Computed values

At the r²SCAN-D4/SMD//B3LYP-D4 level, OH⁻ attack on Si(SiH3)2(OH)-H (a cluster representing silicon) with Si–H cleavage in water (with 3 extra explicit water molecules and 1 M etchant, via an associative route) (remark: this method missed its lab check; the change with temperature is unreliable) shows a per-bond log10 TST rate (rate in s⁻¹) for 1 M etchant at T = 80 °C of 4.3.
At the r²SCAN with half a core hole level, an O atom (neighbours In at 2.03 Å (which has 5 O), In at 2.19 Å (6 O), In at 2.21 Å (6 O), In at 2.22 Å (5 O); 2.58 Å from the defect) at an O vacancy (charge +2; the missing O was bonded to 4 In; nearest metals In at 1.9 Å, In at 2.3 Å, In at 2.6 Å, In at 2.8 Å and In at 3.0 Å) in amorphous form of In2O3 (spectral broadening 1 eV, measured ZnO peak used as the energy calibration standard) (remark: not checked against measurements; a learned potential made the glass) shows an O K-edge XANES peak height (absolute cross section, peak 1 of 3) of 1.08 Mb, a σ_abs at O K-edge peak 2 of 3 of 1.18 Mb and an absolute height of the 3rd of 3 oxygen K-edge absorption peaks of 0.73 Mb.
According to harmonic transition-state theory on RPBE//rev-vdW-DF2, the reaction Al(acac)I* → Al(acac)* + I* on Al/Ir-terminated IrAl(110) (acac: acetylacetonate) (remark: DFT didn't follow the whole path) has a 200 °C forward rate constant, log10(k/s⁻¹) of 13.0, a 300 °C forward rate constant, log10(k/s⁻¹) of 13.1, a 400 °C forward rate constant, log10(k/s⁻¹) of 13.1 and a base-10 logarithm of the per-site reverse rate constant in s⁻¹ at 300 °C and unit coverages of 1.1.
According to rev-vdW-DF2//r²SCAN+rVV10, the reaction HfCp(NMe2)3 → C11H22HfN3* + H* (by C-H scission; HfCp(NMe2)3 = (cyclopentadienyl)tris(dimethylamido)hafnium) at a full inhibitor layer of HCOOH (bound by HCOOH → CHO2* + ½ H2; 7.6 per nm²), less one molecule per cell, on bare Ru(0001) (1.57 nm² cell) (remark: not checked against measurements; a product has no bond to the surface, and might desorb; the inhibitors move aside, over an unknown barrier) has an energy of the adsorbed products relative to the separated reactants of -0.01 eV.
At the HISS level, P_Hf in monoclinic hafnia (spin-polarized, total moment 1 μB at charge state 0 and 0 μB at charge state -1) (remark: one charge is never the lowest (negative U); the host also self-traps holes; such values missed their lab check) shows a vertical emission energy for radiative hole capture at charge state -1 of 1.91 eV and a Franck-Condon photoionization energy for hole release from charge 0 of 4.82 eV.
At the rev-vdW-DF2 level, H2(a) → 2 H(a), Ti5Si3(0001), Si/Ti termination (remark: this method missed its lab check; the program warned about an electronic state; the saddle is mainly another motion than the bond's breaking) shows a forward barrier E_a,fwd, referenced to the adsorbed reactant of 0.10 eV and an energy of the activated complex relative to the reactant in the gas phase of -0.28 eV.
According to r²SCAN + harmonic transition-state theory, a Si dangling bond (backed by three Si, a centre of the Pb family) near the interface of Si2N2O on a Si(001) substrate (0.8 Å into the Si from interface 1, total charge +1, reaction: Si-H + H on an anion → bare Si + H2) (remark: one path at one site in one model; only H's modes are counted; no tunnelling; the same calculation in HSE06 missed its lab check) has a factor by which the forward reaction is faster with hydrogen than with deuterium at 125 °C of 3.9, a factor by which the forward reaction is faster with hydrogen than with deuterium at 400 °C of 2.4, a H/D KIE for the reverse step at 125 °C of 2.2 and a H/D KIE for the reverse step at 400 °C of 2.1.
At the rev-vdW-DF2 level, AlH3(N(CH3)3) adsorbed on Al-terminated θ-CuAl2(001) precovered with 21.9 Cu per nm² (1.46 nm² cell) (remark: the surface itself rearranges; the layer rearranges into a lower form than its reference; an adsorbed state may be short-lived; it may split as it lands; the layer has a lower arrangement that the search missed; the layer is metastable) shows a q_ads (Bader) of 0.34 e, a work-function difference between the surface with and without the adsorbate of -1.20 eV and a maximum harmonic vibrational wavenumber of the adsorbate of 3049 cm⁻¹.